Simulation summary

Crystal, Case, Method, Remark, Result
amorphous phase of In-Ga-Zn-O with 4:2:3 cation stoichiometry, "O atom (bonded to 1 In, 1 Ga and 2 Zn; 3.05 Å from the defect) at interstitial H (charge -1; as a hydroxyl; nearest metals Zn at 2.4 Å, Zn at 2.6 Å, Ga at 2.7 Å, In at 2.8 Å and In at 2.8 Å)", r2SCAN, "such values missed their lab check; a learned potential made the glass; metals trap two of the electrons, and in HSE06 such forms are almost never as stable as charge +1", ¹⁷O quadrupolar coupling constant C_Q 1.47 MHz; quadrupolar asymmetry parameter ηQ 0.03
amorphous InGaZnO4 of low density (5.24 g/cm³), "O atom (bonded to 2 In and 2 Zn; to 2 In and 1 Zn without the defect; 3.39 Å from the defect) at interstitial H (charge -1; as a hydroxyl; nearest metals In at 2.6 Å, In at 2.6 Å, Ga at 2.7 Å, Ga at 2.8 Å and In at 2.8 Å)", HSE06 on r2SCAN geometries, "such values missed their lab check; a learned potential made the glass; metals trap two of the electrons, and in HSE06 such forms are almost never as stable as charge +1", ¹⁷O quadrupolar coupling constant C_Q 4.76 MHz
amorphous phase of In-Ga-Zn-O with 1:1:2 cation stoichiometry, "O atom (bonded to 1 In, 1 Ga and 2 Zn; 3.06 Å from the defect) at interstitial H (charge -1; as H on metal; nearest metals In at 1.8 Å, In at 2.0 Å, In at 2.9 Å, Zn at 3.0 Å and Zn at 3.0 Å)", HSE06 on r2SCAN geometries, such values missed their lab check; a learned potential made the glass; usually not the lowest form at this charge; includes a lasting rearrangement of the glass, ¹⁷O quadrupolar coupling constant C_Q -2.15 MHz
amorphous In-Zn mixed oxide with a molar In-to-Zn ratio of 1:3, "O atom (bonded to 1 In and 2 Zn; 3.64 Å from the defect) at an O vacancy (charge +2; the missing O was bonded to 2 In and 2 Zn; nearest metals In at 2.2 Å, Zn at 2.5 Å, Zn at 2.5 Å, In at 2.7 Å and In at 3.2 Å)", r2SCAN, such values missed their lab check; a learned potential made the glass, ¹⁷O quadrupolar coupling constant C_Q 3.75 MHz; quadrupolar asymmetry parameter ηQ 0.06
amorphous phase of In-Ga-Zn-O with 1:1:4 cation stoichiometry, "O atom (bonded to 2 Ga and 1 Zn; 3.11 Å from the defect) at interstitial H (charge -1; as H on metal; nearest metals Zn at 1.6 Å, Zn at 1.8 Å, In at 2.9 Å, Zn at 3.0 Å and In at 3.3 Å)", r2SCAN, such values missed their lab check; a learned potential made the glass; usually not the lowest form at this charge, ¹⁷O quadrupolar coupling constant C_Q 4.79 MHz; quadrupolar asymmetry parameter ηQ 0.07
amorphous In-Ga-Zn oxide (In:Ga:Zn = 2:1:2), "O atom (bonded to 2 In, 1 Ga and 1 Zn at 1.84 to 2.30 Å), defect-free, quenched sample 4", HSE06 on r2SCAN geometries, such values missed their lab check; a learned potential made the glass, ¹⁷O quadrupolar coupling constant C_Q -3.55 MHz
amorphous In-Ga mixed oxide with a molar In-to-Ga ratio of 1:5, "O atom (bonded to 3 Ga; 2.72 Å from the defect) at interstitial H (charge -1; as a hydroxyl; nearest metals Ga at 2.4 Å, Ga at 2.7 Å, In at 2.7 Å, Ga at 2.9 Å and Ga at 3.6 Å)", LAK on r2SCAN geometries, "such values missed their lab check; a learned potential made the glass; metals trap two of the electrons, and in HSE06 such forms are almost never as stable as charge +1; includes a lasting rearrangement of the glass", ¹⁷O quadrupolar coupling constant C_Q 5.46 MHz
amorphous In-Ga-Zn oxide (In:Ga:Zn = 10:1:1), "O atom (bonded to 2 In and 1 Ga at 1.80 to 2.22 Å), defect-free, quenched sample 4", r2SCAN with semicore states, "such values missed their lab check; a learned potential made the glass; the sign means little, as η is near 1", ¹⁷O quadrupolar coupling constant C_Q 3.39 MHz
amorphous Ga2O3, "O atom (bonded to 3 Ga; 2.34 Å from the defect) at an O vacancy (charge +2; the missing O was bonded to 3 Ga; nearest metals Ga at 2.6 Å, Ga at 2.8 Å, Ga at 2.8 Å, Ga at 3.0 Å and Ga at 3.2 Å)", HSE06 on r2SCAN geometries, such values missed their lab check; a learned potential made the glass, ¹⁷O quadrupolar coupling constant C_Q 6.32 MHz
amorphous phase of In-Ga-Zn-O with 3:2:1 cation stoichiometry, "O atom (bonded to 4 In at 2.10 to 2.26 Å), quenched, defect-free, sample ID 2", HSE06 on r2SCAN geometries, such values missed their lab check; a learned potential made the glass, ¹⁷O quadrupolar coupling constant C_Q 2.79 MHz
amorphous phase of In-Ga-Zn-O with 3:1:1 cation stoichiometry, "O atom (bonded to 2 In and 1 Ga; 3.40 Å from the defect) at an O vacancy holding one H (charge +1; as H on metal; the missing O was bonded to 2 In and 1 Zn; nearest metals In at 1.9 Å, In at 2.2 Å, Zn at 3.0 Å, Ga at 3.2 Å and In at 3.7 Å)", HSE06 on r2SCAN geometries, such values missed their lab check; a learned potential made the glass; includes a lasting rearrangement of the glass, ¹⁷O quadrupolar coupling constant C_Q 4.84 MHz
amorphous Ga-Zn oxide (Ga:Zn = 2:1), "O atom (bonded to 3 Ga; 3.62 Å from the defect) at an O vacancy holding one H (charge -1; as H on metal; the missing O was bonded to 2 Ga and 2 Zn; nearest metals Ga at 1.1 Å, Ga at 1.7 Å, Zn at 2.5 Å, Ga at 3.2 Å and Zn at 3.4 Å)", r2SCAN, "such values missed their lab check; a learned potential made the glass; metals trap two of the electrons, and in HSE06 such forms are almost never as stable as charge +1; includes a lasting rearrangement of the glass", ¹⁷O quadrupolar coupling constant C_Q 6.19 MHz; quadrupolar asymmetry parameter ηQ 0.09
amorphous phase of In-Ga-Zn-O with 1:2:1 cation stoichiometry, "O atom (bonded to 2 In and 1 Ga; 2.62 Å from the defect) at an O vacancy holding one H (charge -1; as H on metal; the missing O was bonded to 1 In, 2 Ga and 1 Zn; nearest metals Ga at 1.8 Å, In at 2.0 Å, In at 2.2 Å, Zn at 2.5 Å and In at 3.2 Å)", r2SCAN, "such values missed their lab check; a learned potential made the glass; the structure isn't a minimum in HSE06; metals trap two of the electrons, and in HSE06 such forms are almost never as stable as charge +1", ¹⁷O quadrupolar coupling constant C_Q 4.67 MHz; quadrupolar asymmetry parameter ηQ 0.12
amorphous phase of In-Ga-Zn-O with 5:1:6 cation stoichiometry, "O atom (bonded to 1 In and 3 Zn; 3.33 Å from the defect) at an O vacancy (charge 0; the missing O was bonded to 2 In, 1 Ga and 1 Zn; nearest metals Ga at 1.6 Å, In at 1.8 Å, Zn at 2.3 Å, In at 2.7 Å and In at 3.5 Å)", LAK on r2SCAN geometries, such values missed their lab check; a learned potential made the glass, ¹⁷O quadrupolar coupling constant C_Q 2.28 MHz
amorphous In-Ga-Zn oxide (In:Ga:Zn = 2:1:1), "O atom (bonded to 2 Ga and 1 Zn at 1.87 to 2.05 Å), defect-free, quenched sample 4", HSE06 on r2SCAN geometries, such values missed their lab check; a learned potential made the glass, ¹⁷O quadrupolar coupling constant C_Q 4.88 MHz
amorphous In-Ga-Zn oxide (In:Ga:Zn = 1:3:2), "O atom (bonded to 2 Ga and 1 Zn; 3.09 Å from the defect) at interstitial H (charge -1; as a hydroxyl; nearest metals Zn at 2.6 Å, Ga at 2.6 Å, Ga at 2.7 Å, In at 3.3 Å and In at 3.3 Å)", HSE06 on r2SCAN geometries, "such values missed their lab check; a learned potential made the glass; metals trap two of the electrons, and in HSE06 such forms are almost never as stable as charge +1", ¹⁷O quadrupolar coupling constant C_Q 5.26 MHz
amorphous In-Ga-Zn oxide (In:Ga:Zn = 1:4:1), "O atom (bonded to 3 Ga; 3.57 Å from the defect) at interstitial H (charge +1; as a hydroxyl; nearest metals In at 2.4 Å, Ga at 2.5 Å, Ga at 2.6 Å, Ga at 2.8 Å and Ga at 3.0 Å)", r2SCAN, such values missed their lab check; a learned potential made the glass, ¹⁷O quadrupolar coupling constant C_Q 3.89 MHz; quadrupolar asymmetry parameter ηQ 0.74
amorphous In-Ga mixed oxide with a molar In-to-Ga ratio of 2:1, "O atom (bonded to 3 In; 3.80 Å from the defect) at interstitial H (charge +1; as a hydroxyl; nearest metals In at 2.5 Å, In at 2.6 Å, Ga at 2.6 Å, In at 2.6 Å and In at 2.7 Å)", LAK on r2SCAN geometries, "such values missed their lab check; a learned potential made the glass; the sign means little, as η is near 1", ¹⁷O quadrupolar coupling constant C_Q -1.69 MHz
amorphous In-Zn mixed oxide with a molar In-to-Zn ratio of 1:1, "O atom (bonded to 3 In and 1 Zn; 2.73 Å from the defect) at an O vacancy (charge +2; the missing O was bonded to 3 In and 1 Zn; nearest metals Zn at 2.1 Å, In at 2.4 Å, In at 2.6 Å, In at 2.7 Å and Zn at 2.8 Å)", HSE06 on r2SCAN geometries, such values missed their lab check; a learned potential made the glass, ¹⁷O quadrupolar coupling constant C_Q 3.08 MHz
amorphous In2O3, "O atom (bonded to 4 In; 3.88 Å from the defect) at an O vacancy (charge +2; the missing O was bonded to 3 In; nearest metals In at 2.4 Å, In at 2.6 Å, In at 2.8 Å, In at 3.8 Å and In at 3.9 Å)", LAK on r2SCAN geometries, such values missed their lab check; a learned potential made the glass, ¹⁷O quadrupolar coupling constant C_Q 2.06 MHz
amorphous phase of In-Ga-Zn-O with 1:3:6 cation stoichiometry, "O atom (bonded to 1 In and 3 Zn; 3.62 Å from the defect) at interstitial H (charge -1; as a hydroxyl; nearest metals Zn at 2.4 Å, Zn at 2.4 Å, Zn at 2.6 Å, Zn at 2.7 Å and In at 2.7 Å)", LAK on r2SCAN geometries, "such values missed their lab check; a learned potential made the glass; it may ionize in a larger cell; metals trap two of the electrons, and in HSE06 such forms are almost never as stable as charge +1", ¹⁷O quadrupolar coupling constant C_Q 2.48 MHz
amorphous In-Zn mixed oxide with a molar In-to-Zn ratio of 1:2, "O atom (bonded to 1 In and 3 Zn; 2.21 Å from the defect) at interstitial H (charge +1; as a hydroxyl; nearest metals Zn at 2.4 Å, Zn at 2.6 Å, Zn at 2.6 Å, In at 2.7 Å and Zn at 2.8 Å)", LAK on r2SCAN geometries, such values missed their lab check; a learned potential made the glass, ¹⁷O quadrupolar coupling constant C_Q 2.24 MHz
amorphous In-Ga mixed oxide with a molar In-to-Ga ratio of 1:1, "O atom (bonded to 3 In and 1 Ga; 3.75 Å from the defect) at interstitial H (charge -1; as a hydroxyl; nearest metals Ga at 2.4 Å, In at 2.6 Å, Ga at 2.9 Å, Ga at 3.0 Å and Ga at 3.1 Å)", r2SCAN, "such values missed their lab check; a learned potential made the glass; metals trap two of the electrons, and in HSE06 such forms are almost never as stable as charge +1; includes a lasting rearrangement of the glass", ¹⁷O quadrupolar coupling constant C_Q -2.20 MHz; quadrupolar asymmetry parameter ηQ 0.38
amorphous In-Ga mixed oxide with a molar In-to-Ga ratio of 1:2, "O atom (neighbours Ga at 1.91 Å (which has 4 O), Ga at 1.92 Å (5 O), In at 2.18 Å (6 O); 3.41 Å from the defect) at an O vacancy (charge +2; the missing O was bonded to 4 In; nearest metals In at 2.0 Å, In at 2.2 Å, In at 2.5 Å, Ga at 3.2 Å and In at 3.5 Å)", r2SCAN, such values missed their lab check; a learned potential made the glass; includes a lasting rearrangement of the glass, ¹⁷O quadrupolar coupling constant C_Q 4.53 MHz; quadrupolar asymmetry parameter ηQ 0.45